- triclinic B4F2O6Sr (space group P-1): r2SCAN meta-GGA total magnetic moment per atom 0.0 μB/atom